Formula	Space group	System	Theory	Remark	Result
tetragonal HfNb2CN2	I4mm	-	optPBE-vdW	-	enthalpy of formation -1.2 eV per atom
tetragonal GdSnC	P4/nmm	-	HSE06	doubtful: it relaxed to a cell whose proportions differ from the given one's by over 8%	total magnetic moment per atom 2.3 Bohr magnetons per atom
WMoC2	Pmm2	-	r2SCAN	without LO-TO splitting	highest phonon wavenumber at q = 0 (without LO–TO splitting) 689 1/cm
LaAu2Sn2	I4/mmm	on the lattice of LaAu2Ge2	HSEsol	-	calculated electronic band gap 0.0 eV